Crystal  Case  Theory  Remark  Electronic energy of the reactant complex relative to the isolated reactants [kJ mol⁻¹]  Electronic energy of TS1 (Si–F bond formation and 3 H transfers) relative to the separated reactants [kJ mol⁻¹]  Electronic energy of the intermediate adduct with respect to the isolated reactants [kJ mol⁻¹]  Electronic energy of TS2 (Si-O bond cleavage and H transfer) relative to the separated reactants [kJ mol⁻¹]  Electronic energy of the product complex relative to the isolated reactants [kJ mol⁻¹]
splitting of the silicon–oxygen bond in SiH3-OH by the joint action of HF and the H3O⁺ cation in water  3 more waters included explicitly, 1 mol dm⁻³ etchant with its components already associated, proceeds associatively  ωB97M-V/SMD//B3LYP-D4  this method missed its lab check  -32.5  -5.3  -56.1  -42.1  -55.0